Si–N bond cleavage by aqueous HF₂⁻ in the silicon nitride cluster model Si(NH₂)₂F-NHSiH₃, associative pathway, 6 additional explicit waters, etchant concentration 1 mol/L | ωB97M-V/SMD//B3LYP-D4 (remark: this method missed its lab check) | Gibbs free energy of the fourth transition state (Si-N bond cleavage) relative to the separated reactants at 25 °C: 15.5 kJ/mol | relative Gibbs energy of the post-reaction complex (25 °C, separated reactants as zero): -59.1 kJ/mol
H₂F₃⁻ attack on a Si(OH)F₂-OSiH₃ cluster representing SiO₂ with Si–O bond rupture in aqueous medium, associative pathway, 3 additional explicit waters, etchant concentration 1 mol/L | ωB97M-V/C-PCM//B3LYP-D4 (remark: this method missed its lab check; in ωB97M-V/SMD it lies below a neighboring minimum, so is no barrier from that side) | Gibbs free energy of the fourth transition state (H transfer) relative to the separated reactants at 25 °C: -16.5 kJ/mol
aqueous cleavage of the Si-O bond of Si(OH)2F-OSiH3 (a cluster model of SiO2) by water (helped by acetic acid), associative pathway, 3 additional explicit waters, etchant concentration 1 mol/L | LC-ωPBE-D3(BJ)/SMD//B3LYP-D4 (remark: this method missed its lab check) | Gibbs free energy of the fourth transition state (Si-O bond cleavage) relative to the separated reactants at 25 °C: 56.5 kJ/mol | relative Gibbs energy of the post-reaction complex (25 °C, separated reactants as zero): 23.9 kJ/mol
aqueous reaction Si(NH₂)₃-N(SiH₃)₂ + HF + HCl (Si–N cleavage, silicon nitride cluster model), with 3 extra water molecules treated explicitly, 1 mol L⁻¹ preassembled etchant, via an associative pathway | ωB97M-V/SMD//B3LYP-D4 (remark: this method missed its lab check) | Gibbs energy change from the isolated reactants to the fourth transition state (silicon–fluorine bond formation) at 25 °C: -60.5 kJ/mol | ΔG for forming the fourth intermediate, an adduct, from the isolated reactants at 25 °C: -161.0 kJ/mol | free energy ΔG of the fifth activated complex (2 hydrogen transfers) relative to the separate reactants at 25 °C: -79.3 kJ/mol | free energy of intermediate 5 (adduct) at 25 °C with respect to the separated reactants: -96.7 kJ/mol | Gibbs energy of the sixth activated complex (Si-N cleavage) minus the summed Gibbs energies of the isolated reactants at 25 °C: -85.6 kJ/mol | relative Gibbs energy of the post-reaction complex (25 °C, separated reactants as zero): -189.4 kJ/mol
Ge(OH)₂F-SiH₃ + HO₂⁻ reaction in aqueous solution (Ge–Si bond oxidation, SiGe cluster model), stepwise oxidative pathway, 1 M etchant, 3 added explicit waters | ωB97M-V/SMD//B3LYP-D4 (remark: this method missed its lab check) | Gibbs energy of the fourth transition state relative to the separated reactants (Si-O forms and 2 H transfers, 25 °C): -23.4 kJ/mol | Gibbs energy of the fourth intermediate relative to the separated reactants (with the bond broken and nothing in its place, 25 °C): -58.3 kJ/mol | Gibbs energy of the fifth transition state relative to the separated reactants (Si-O breaks and H transfer, 25 °C): -53.8 kJ/mol | Gibbs energy of the fifth intermediate relative to the separated reactants (with the bond broken and nothing in its place, 25 °C): -98.1 kJ/mol | Gibbs energy of the sixth transition state relative to the separated reactants (Ge-O forms, O-O breaks and H transfer, 25 °C): -13.6 kJ/mol | relative Gibbs energy of the post-reaction complex (25 °C, separated reactants as zero): -490.8 kJ/mol
HF-mediated Si–N bond cleavage in the Si(NH₂)₂F-NHSiH₃ cluster model of SiN_x in water, associative pathway, 4 additional explicit waters, etchant concentration 1 mol/L | ωB97M-V/C-PCM//B3LYP-D4 (remark: this method missed its lab check; in ωB97M-V/SMD it lies below a neighboring minimum, so is no barrier from that side) | Gibbs free energy of the fourth transition state (H transfer) relative to the separated reactants at 25 °C: -33.3 kJ/mol
aqueous oxidation of the Si-P bond of SiH2(OH)-PH2 (a cluster model of phosphorus-doped silicon) by peracetic acid, stepwise oxidative pathway, 1 M etchant, 3 added explicit waters | ωB97M-V/C-PCM//B3LYP-D4 (remark: this method missed its lab check) | Gibbs energy change from the isolated reactants to the fourth transition state (silicon–oxygen bond formation) at 25 °C: -281.3 kJ/mol | Gibbs energy of the fourth intermediate relative to the separated reactants (adduct after the oxidant has split, 25 °C): -293.7 kJ/mol | relative Gibbs energy of the post-reaction complex (25 °C, separated reactants as zero): -399.3 kJ/mol
the aqueous cleavage of the Si-O bond of Si(OH)2F-OSiH3 (a cluster model of SiO2) by acid hydrolysis with H3O⁺, 4 further explicit waters, etchant at 1 mol/L, associative path | r²SCAN-D4/SMD//B3LYP-D4 (remark: this method missed its lab check; probably too high, as the hydronium must stay beside the bond) | Gibbs free energy of the fourth transition state (Si-O bond cleavage) relative to the separated reactants at 25 °C: 63.4 kJ/mol | relative Gibbs energy of the post-reaction complex (25 °C, separated reactants as zero): 37.4 kJ/mol
breaking of the Zr-O bond in a cluster model of ZrO₂, Zr(OH)₃-OZr(OH)₃, on reaction with H₃PO₄ in the aqueous phase, extra explicit waters: 3, etchant: 1 M, path: new group binds to the metal first | PBE0-D3(BJ)/SMD//B3LYP-D4 (remark: this method missed its lab check; no saddle was found, so a constrained structure stands in for it; includes the metal's uptake of water; the metal may hold too few waters; forms with a further bridge, which can be much lower, were left out) | Gibbs free energy of the fourth transition state (Zr-O bond cleavage) relative to the separated reactants at 25 °C: -63.7 kJ/mol
H₃PO₄-assisted hydrolysis of the Si–O bond in Si(OH)₃-OSn(OH)₃ (tin silicate cluster model) in aqueous solution, associative pathway, 3 additional explicit waters, etchant concentration 1 mol/L | PBE0-D3(BJ)/SMD//B3LYP-D4 (remark: this method missed its lab check; includes the metal's uptake of water; the metal may hold too few waters; forms with a further bridge, which can be much lower, were left out) | Gibbs free energy of the fourth transition state (Si-O bond cleavage) relative to the separated reactants at 25 °C: 17.4 kJ/mol | relative Gibbs energy of the post-reaction complex (25 °C, separated reactants as zero): -50.7 kJ/mol
aqueous cleavage of the Si-N bond of Si(OH)3-NHSiH3 (a cluster model of silicon nitride) by HO2⁻ (keeping its O-O bond), associative pathway, 3 additional explicit waters, etchant concentration 1 mol/L | ωB97M-V/SMD//B3LYP-D4 (remark: this method missed its lab check; in ωB97M-V/SMD it lies below a neighboring minimum, so is no barrier from that side) | Gibbs free energy of the fourth transition state (Si-N bond cleavage) relative to the separated reactants at 25 °C: 14.9 kJ/mol
aqueous reaction between NH₃ and SiF₃-F that breaks the Si–F bond, associative pathway, 3 additional explicit waters, etchant concentration 1 mol/L | ωB97M-V/SMD//B3LYP-D4 (remark: this method missed its lab check) | Gibbs energy of the fourth transition state relative to the separated reactants (Si-F breaks and 3 H transfers, 25 °C): 10.2 kJ/mol | relative Gibbs energy of the post-reaction complex (25 °C, separated reactants as zero): -10.0 kJ/mol
Si–N bond cleavage by aqueous NH₂O⁻ in the silicon nitride cluster model SiF₃-N(SiH₃)₂, associative pathway, 3 additional explicit waters, etchant concentration 1 mol/L | LC-ωPBE-D3(BJ)/SMD//B3LYP-D4 (remark: this method missed its lab check) | Gibbs energy change from the isolated reactants to the fourth transition state (silicon–oxygen bond formation) at 25 °C: -42.9 kJ/mol | ΔG for forming the fourth intermediate, an adduct, from the isolated reactants at 25 °C: -66.4 kJ/mol | G(TS5) − G(separated reactants) for H transfer at 25 °C: -56.0 kJ/mol | free energy of intermediate 5 (adduct) at 25 °C with respect to the separated reactants: -68.6 kJ/mol | relative Gibbs energy of the post-reaction complex (25 °C, separated reactants as zero): -91.6 kJ/mol
aqueous Ge–Si oxidation reaction between H₂O₂ and the Ge(OH)₃–SiH₃ molecular cluster model of SiGe, stepwise oxidative pathway, 1 M etchant, 3 added explicit waters | ωB97M-V/SMD//B3LYP-D4 (remark: this method missed its lab check; in ωB97M-V/SMD it lies below a neighboring minimum, so is no barrier from that side) | Gibbs free energy of TS4 (Si–O cleavage and H transfer) relative to the separated reactants at 25 °C: 14.4 kJ/mol
wet-etch step in which NH₃ in water breaks the Ge-O bond of Ge(OH)₃-OSiH₃ (cluster model of the oxide formed on SiGe), associative pathway, 3 additional explicit waters, etchant concentration 1 mol/L | ωB97M-V/SMD//B3LYP-D4 (remark: this method missed its lab check; in ωB97M-V/SMD it lies below a neighboring minimum, so is no barrier from that side) | Gibbs free energy of the fourth transition state (Ge-O bond cleavage) relative to the separated reactants at 25 °C: 44.9 kJ/mol
the aqueous cleavage of the Si-N bond of Si(NH2)3-NHSi(CH3)3 (a cluster model of SiCN) by HF, 3 further explicit waters, etchant at 1 mol/L, associative path | ωB97M-V/C-PCM//B3LYP-D4 (remark: this method missed its lab check) | Gibbs free energy of the fourth transition state (Si-N bond cleavage) relative to the separated reactants at 25 °C: -2.3 kJ/mol | relative Gibbs energy of the post-reaction complex (25 °C, separated reactants as zero): -66.2 kJ/mol
wet-etch step in which aqueous H₂O₂ breaks the V-O bond of the V₂O₅ cluster model VO(OH)₂-OVO(OH)₂ while keeping its own O-O bond, extra explicit waters: 3, etchant: 1 M, path: new group binds to the metal first | PBE0-D3(BJ)/SMD//B3LYP-D4 (remark: this method missed its lab check; includes the metal's uptake of water; the metal may hold too few waters; forms with a further bridge, which can be much lower, were left out) | Gibbs free energy of the fourth transition state (H transfer) relative to the separated reactants at 25 °C: 9.0 kJ/mol | Gibbs energy of the fourth intermediate relative to the separated reactants (with the bond whole and a new group other than water on the metal, 25 °C): 8.4 kJ/mol | Gibbs energy at 25 °C of the fifth transition state, in which the vanadium–oxygen bond breaks, measured from the separate reactants: 46.5 kJ/mol | relative Gibbs energy of the post-reaction complex (25 °C, separated reactants as zero): 19.7 kJ/mol
breaking of the Si-N bond by F⁻(aq) in silicon nitride modeled as the cluster Si(NH₂)₂F-NHSiH₃, associative pathway, 2 additional explicit waters, etchant concentration 1 mol/L | ωB97M-V/SMD//B3LYP-D4 (remark: this method missed its lab check; in ωB97M-V/SMD it lies below a neighboring minimum, so is no barrier from that side) | Gibbs free energy of the fourth transition state (H transfer) relative to the separated reactants at 25 °C: 48.9 kJ/mol
the aqueous cleavage of the Si-O bond of SiF3-OB(OH)3⁻ (a cluster model of borosilicate glass) by HF, 3 further explicit waters, etchant at 1 mol/L, associative path | LC-ωPBE-D3(BJ)/SMD//B3LYP-D4 (remark: this method missed its lab check; in ωB97M-V/SMD it lies below a neighboring minimum, so is no barrier from that side) | Gibbs free energy of the fourth transition state (H transfer) relative to the separated reactants at 25 °C: -22.2 kJ/mol
the aqueous cleavage of the Ta-O bond of TaO(OH)2-OTaO(OH)2 (a cluster model of Ta2O5) by H2O2 (keeping its O-O bond), 3 further explicit waters, etchant at 1 mol/L, a path on which the metal first binds the new group | r²SCAN-D4/SMD//B3LYP-D4 (remark: this method missed its lab check; includes the metal's uptake of water; the metal may hold too few waters; forms with a further bridge, which can be much lower, were left out) | ΔG(isolated reactants → TS4 with 2 H transfers) at 25 °C: -71.1 kJ/mol | Gibbs energy of the fourth intermediate relative to the separated reactants (with the bond whole and a new group other than water on the metal, 25 °C): -104.0 kJ/mol | Gibbs energy at 25 °C of the fifth transition state, in which the tantalum–oxygen bond breaks, measured from the separate reactants: -56.7 kJ/mol | relative Gibbs energy of the post-reaction complex (25 °C, separated reactants as zero): -72.0 kJ/mol
OH⁻ attack on a Si(NH₂)₃-N(CH₃)SiH₃ cluster representing SiCN with Si–N bond rupture in aqueous medium, associative pathway, 3 additional explicit waters, etchant concentration 1 mol/L | LC-ωPBE-D3(BJ)/SMD//B3LYP-D4 (remark: this method missed its lab check) | Gibbs energy of the fourth transition state relative to the separated reactants (Si-N breaks and 2 H transfers, 25 °C): 61.9 kJ/mol | relative Gibbs energy of the post-reaction complex (25 °C, separated reactants as zero): -21.3 kJ/mol
wet-etch step in which aqueous HF₂⁻ and NH₄⁺ together break the Ta-O bond of the Ta₂O₅ model TaO(OH)₂-OTaO(OH)₂, microsolvated by 3 additional H2O, c(preassociated etchant) = 1 mol/L, entering ligand first adds to the metal center | PBE0-D3(BJ)/SMD//B3LYP-D4 (remark: this method missed its lab check; no saddle was found, so a constrained structure stands in for it; in ωB97M-V/SMD it lies below a neighboring minimum, so is no barrier from that side; includes the metal's uptake of water; the metal may hold too few waters; forms with a further bridge, which can be much lower, were left out) | Gibbs free energy of the fourth transition state (Ta-O bond cleavage) relative to the separated reactants at 25 °C: -74.6 kJ/mol
breaking of the In-O bond in a cluster model of In₂O₃, In(OH)₂(H₂O)-OIn(OH)₂(H₂O), on reaction with H₃PO₄ in the aqueous phase, extra explicit waters: 3, etchant: 1 M, path: new group binds to the metal first | ωB97M-V/C-PCM//B3LYP-D4 (remark: this method missed its lab check; includes the metal's uptake of water; the metal may hold too few waters; forms with a further bridge, which can be much lower, were left out) | Gibbs free energy of the fourth transition state (In-O bond cleavage) relative to the separated reactants at 25 °C: -85.3 kJ/mol | relative Gibbs energy of the post-reaction complex (25 °C, separated reactants as zero): -71.6 kJ/mol
aqueous cleavage of the Si-N bond of SiF3-NHSiH3 (a cluster model of silicon nitride) by NH2OH (by its O), associative pathway, 3 additional explicit waters, etchant concentration 1 mol/L | r²SCAN-D4/SMD//B3LYP-D4 (remark: this method missed its lab check) | Gibbs free energy of the fourth transition state (H transfer) relative to the separated reactants at 25 °C: -1.1 kJ/mol | ΔG for forming the fourth intermediate, an adduct, from the isolated reactants at 25 °C: -23.4 kJ/mol | free energy of intermediate 5 (adduct) at 25 °C with respect to the separated reactants: -46.4 kJ/mol | Gibbs energy of the sixth activated complex (Si-N cleavage) minus the summed Gibbs energies of the isolated reactants at 25 °C: -25.0 kJ/mol | relative Gibbs energy of the post-reaction complex (25 °C, separated reactants as zero): -47.4 kJ/mol
reaction in which aqueous H₂O₂ retains its O–O bond while splitting the Ti–N bond of a Ti(OH)₃-NHTi(OH)₃ cluster mimicking an oxidized titanium nitride surface, extra explicit waters: 3, etchant: 1 M, path: new group binds to the metal first | PBE0-D3(BJ)/SMD//B3LYP-D4 (remark: this method missed its lab check; includes the metal's uptake of water; the metal may hold too few waters; forms with a further bridge, which can be much lower, were left out) | Gibbs free energy of the fourth transition state (Ti-N bond cleavage) relative to the separated reactants at 25 °C: -21.0 kJ/mol | relative Gibbs energy of the post-reaction complex (25 °C, separated reactants as zero): -77.9 kJ/mol
HF-mediated Si–N bond cleavage in the SiF₃-NH₂ cluster model of SiN_x in water, associative pathway, 3 additional explicit waters, etchant concentration 1 mol/L | ωB97M-V/C-PCM//B3LYP-D4 (remark: this method missed its lab check) | Gibbs energy of the fourth transition state relative to the separated reactants (Si-N breaks and 3 H transfers, 25 °C): 1.7 kJ/mol | relative Gibbs energy of the post-reaction complex (25 °C, separated reactants as zero): -93.9 kJ/mol
Si–O bond-breaking reaction of the SiO₂ model cluster Si(OSiH₃)F₂-OSiH₃ with HO₂⁻ (O–O bond retained) in water, associative pathway, 3 additional explicit waters, etchant concentration 1 mol/L | r²SCAN-D4/SMD//B3LYP-D4 (remark: this method missed its lab check) | Gibbs free energy of the fourth transition state (Si-O bond cleavage) relative to the separated reactants at 25 °C: 7.3 kJ/mol | relative Gibbs energy of the post-reaction complex (25 °C, separated reactants as zero): -25.9 kJ/mol
HF₂⁻ attack on a GeCl₃-OGeH₃ cluster representing GeO₂ with Ge–O bond rupture in aqueous medium, associative pathway, 3 additional explicit waters, etchant concentration 1 mol/L | PBE0-D3(BJ)/SMD//B3LYP-D4 (remark: this method missed its lab check) | Gibbs free energy of the fourth transition state (Ge-O bond cleavage) relative to the separated reactants at 25 °C: 29.1 kJ/mol | relative Gibbs energy of the post-reaction complex (25 °C, separated reactants as zero): -7.4 kJ/mol
Si–N bond cleavage by aqueous H₂F₃⁻ in the silicon nitride cluster model SiF₃-N(SiH₃)₂, associative pathway, 3 additional explicit waters, etchant concentration 1 mol/L | ωB97M-V/SMD//B3LYP-D4 (remark: this method missed its lab check; no saddle was found, so a constrained structure stands in for it) | Gibbs free energy of the fourth transition state (Si-N bond cleavage) relative to the separated reactants at 25 °C: -57.1 kJ/mol
silicon nitride wet-etch step in which water, aided by H₂SO₄, cleaves the Si-N bond of the model cluster Si(NH₂)₃-NH₂ in aqueous solution, with 3 extra water molecules treated explicitly, 1 mol L⁻¹ preassembled etchant, via an associative pathway | ωB97M-V/SMD//B3LYP-D4 (remark: this method missed its lab check) | Gibbs free energy of the fourth transition state (Si-N bond cleavage) relative to the separated reactants at 25 °C: -76.1 kJ/mol | relative Gibbs energy of the post-reaction complex (25 °C, separated reactants as zero): -180.8 kJ/mol
silicon nitride wet-etch step in which water, aided by H₃PO₄, cleaves the Si-N bond of the model cluster Si(NH₂)₂(OH)-N(SiH₃)₂ in aqueous solution, associative pathway, 3 additional explicit waters, etchant concentration 1 mol/L | LC-ωPBE-D3(BJ)/SMD//B3LYP-D4 (remark: this method missed its lab check; in ωB97M-V/SMD it lies below a neighboring minimum, so is no barrier from that side) | Gibbs free energy of the fourth transition state (H transfer) relative to the separated reactants at 25 °C: -68.3 kJ/mol | Gibbs energy of the seventh transition state relative to the separated reactants (H transfer, 25 °C): -17.0 kJ/mol
the aqueous cleavage of the Si-O bond of SiF3-OSi(CH3)3 (a cluster model of a silylated oxide or low-k film) by OH⁻, 3 further explicit waters, etchant at 1 mol/L, associative path | PBE0-D3(BJ)/SMD//B3LYP-D4 (remark: this method missed its lab check; in ωB97M-V/SMD it lies below a neighboring minimum, so is no barrier from that side) | Gibbs free energy of the fourth transition state (Si-O bond cleavage) relative to the separated reactants at 25 °C: -2.9 kJ/mol